Simulation summary

* Pb3Zr2SnO9 (P4mm, #99): DFT-PBE hole mass (harmonic mean over directions) 0.851 m_e
* AlNbO4 (aluminum orthoniobate) (P-4m2, #115): DFT-PBE (remark: doubtful) hole mass (harmonic mean over directions) 1.068 m_e
* tetragonal bismuth(III) oxybromide (P4/nmm, #129), +1.5% uniaxial strain along [100], other dimensions held: r2SCAN+D3(BJ) (remark: doubtful) hole mass (harmonic mean over directions) 1.079 m_e
* PbZnI4 (P3m1, #156), +2.4% biaxial strain in the (0001) plane: GLLB-SC hole mass (harmonic mean over directions) 0.699 m_e